Simulation summary

We ran r2SCAN meta-GGA on PdIn6Sn2 (Amm2) and found that its absorption of a small sphere in water (400 to 700 nm) is 7.6 μm²/μm³ and its absorption of a small sphere in water (700 to 1350 nm) is 1.8 μm²/μm³.
When Au1 Ge3 Sr1 (I4mm) is calculated with r2SCAN meta-GGA, the absorption of a small sphere in water (400 to 700 nm) is 12 μm²/μm³ and the absorption of a small sphere in water (700 to 1350 nm) is 4.1 μm²/μm³.
When Zr2Ru5GeSi2 (P4/mbm) is calculated with r2SCAN meta-GGA, the absorption of a small sphere in water (400 to 700 nm) is 8.4 μm²/μm³ and the absorption of a small sphere in water (700 to 1350 nm) is 2.8 μm²/μm³.
We ran r2SCAN meta-GGA on Al2 Co2 Ir2 Mn1 Zr1 (P4̄m2) and found that its absorption of a small sphere in water (400 to 700 nm) is 8.7 μm²/μm³ and its absorption of a small sphere in water (700 to 1350 nm) is 3.5 μm²/μm³.
We ran r2SCAN meta-GGA on Ga2 Mo1 Zn1 (I4/mmm) and found that its absorption of a small sphere in water (400 to 700 nm) is 5.2 μm²/μm³ and its absorption of a small sphere in water (700 to 1350 nm) is 1.9 μm²/μm³.
We ran r2SCAN meta-GGA on Ag1 Ga2 Pt3 (P4/mmm) and found that its absorption of a small sphere in water (400 to 700 nm) is 18 μm²/μm³ and its absorption of a small sphere in water (700 to 1350 nm) is 5.8 μm²/μm³.
We ran r2SCAN meta-GGA on YMg2Cu3 (P63/mmc) and found that its absorption of a small sphere in water (400 to 700 nm) is 24 μm²/μm³ and its absorption of a small sphere in water (700 to 1350 nm) is 3.9 μm²/μm³.
We ran r2SCAN meta-GGA on TiW2Mn (F-43m) and found that its absorption of a small sphere in water (400 to 700 nm) is 12 μm²/μm³ and its absorption of a small sphere in water (700 to 1350 nm) is 3.2 μm²/μm³.
When ScRu2Sn (P4/mmm) is calculated with r2SCAN meta-GGA, the absorption of a small sphere in water (400 to 700 nm) is 10 μm²/μm³ and the absorption of a small sphere in water (700 to 1350 nm) is 7.4 μm²/μm³.
We ran r2SCAN meta-GGA on La2 Ni1 Rh1 Sn4 (Amm2) and found that its absorption of a small sphere in water (400 to 700 nm) is 16 μm²/μm³ and its absorption of a small sphere in water (700 to 1350 nm) is 7.5 μm²/μm³.
When ordered Ba₀.₂₅Sr₀.₇₅Mg (P4/mmm) is calculated with r2SCAN meta-GGA, the absorption of a small sphere in water (400 to 700 nm) is 32 μm²/μm³ and the absorption of a small sphere in water (700 to 1350 nm) is 10 μm²/μm³.
We ran r2SCAN meta-GGA on Pd4 Sc5 Sn1 (P4/mmm) and found that its absorption of a small sphere in water (400 to 700 nm) is 24 μm²/μm³ and its absorption of a small sphere in water (700 to 1350 nm) is 6.8 μm²/μm³.
We ran r2SCAN meta-GGA on La1 P2 Rh5 Sn1 (P4/mmm) and found that its absorption of a small sphere in water (400 to 700 nm) is 16 μm²/μm³ and its absorption of a small sphere in water (700 to 1350 nm) is 5.7 μm²/μm³.
When Hf1 N2 Ta1 (Pbcm) is calculated with r2SCAN meta-GGA, the absorption of a small sphere in water (400 to 700 nm) is 15 μm²/μm³ and the absorption of a small sphere in water (700 to 1350 nm) is 8.0 μm²/μm³.
When Pd4Au5Zn (P4/mmm) is calculated with r2SCAN meta-GGA, the absorption of a small sphere in water (400 to 700 nm) is 20 μm²/μm³ and the absorption of a small sphere in water (700 to 1350 nm) is 4.3 μm²/μm³.
We ran r2SCAN meta-GGA on Bi1 Cs2 In7 (P4̄m2) and found that its absorption of a small sphere in water (400 to 700 nm) is 18 μm²/μm³ and its absorption of a small sphere in water (700 to 1350 nm) is 5.8 μm²/μm³.
We ran r2SCAN meta-GGA on B1 Ca1 Ga2 Ru2 (P4/mmm) and found that its absorption of a small sphere in water (400 to 700 nm) is 15 μm²/μm³ and its absorption of a small sphere in water (700 to 1350 nm) is 8.7 μm²/μm³.
We ran r2SCAN meta-GGA on C2 Nb2 Zr1 (Immm) and found that its absorption of a small sphere in water (400 to 700 nm) is 14 μm²/μm³ and its absorption of a small sphere in water (700 to 1350 nm) is 6.3 μm²/μm³.
When Al3 Ge4 La2 (Cmce) is calculated with r2SCAN meta-GGA, the absorption of a small sphere in water (400 to 700 nm) is 9.6 μm²/μm³ and the absorption of a small sphere in water (700 to 1350 nm) is 3.1 μm²/μm³.
We ran r2SCAN meta-GGA on Hf5 In2 (C2/m) and found that its absorption of a small sphere in water (400 to 700 nm) is 14 μm²/μm³ and its absorption of a small sphere in water (700 to 1350 nm) is 5.0 μm²/μm³.
We ran r2SCAN meta-GGA on Ca2 Mg3 Pt2 Sn1 (Cm) and found that its absorption of a small sphere in water (400 to 700 nm) is 25 μm²/μm³ and its absorption of a small sphere in water (700 to 1350 nm) is 5.8 μm²/μm³.
When LaZn11Al (C2/m) is calculated with r2SCAN meta-GGA, the absorption of a small sphere in water (400 to 700 nm) is 8.1 μm²/μm³ and the absorption of a small sphere in water (700 to 1350 nm) is 2.7 μm²/μm³.
When Ca2 In1 Pd5 Zn2 (P4/mbm) is calculated with r2SCAN meta-GGA, the absorption of a small sphere in water (400 to 700 nm) is 23 μm²/μm³ and the absorption of a small sphere in water (700 to 1350 nm) is 4.7 μm²/μm³.
When NbNi2TeSe2 (P21/m) is calculated with r2SCAN+rVV10, the absorption of a small sphere in water (400 to 700 nm) is 11 μm²/μm³ and the absorption of a small sphere in water (700 to 1350 nm) is 5.1 μm²/μm³.